First-principles data

formula, space group, case, functional, remark, result
boron arsenide (BAs), No. 216, "substitutional In on the B site at the As-core 30° Shockley partial, Burgers vector 1/6⟨112⟩, line along ⟨110⟩, glide plane (111), core structure: glide set, with its core atoms paired along the line, one defect per 13.5 Å of line", r²SCAN, -, "distance from In to its nearest atom (at the core, charge 0) 2.43 Å; Löwdin charge of In (at the core, charge 0) 0.16 e; distance of its best site from the core's centre (charge 0) 2.7 Å; excess Voronoi volume of its best site in the clean core (charge 0) 6.0 %"
interstitial In in amorphous Y2O3, -, "q = 0, average of the lowest-energy sites of the cells", r²SCAN, this method missed its lab check; a learned potential made the glass, distance from In to its nearest atom 2.13 Å
gallium(III) phosphide (GaP), No. 216, "In substituting for Ga at the Ga-core 60° perfect dislocation, Burgers vector 1/2⟨110⟩, line along ⟨110⟩, glide plane (111), core structure: glide set, with a 5/7 ring and a single period, one defect per 15.4 Å of line", r²SCAN, -, "distance from In to its nearest atom (in the bulk, charge 0) 2.50 Å; Löwdin charge of In (in the bulk, charge 0) 0.32 e; relaxation volume (in the bulk, charge 0) 10.0 Å³"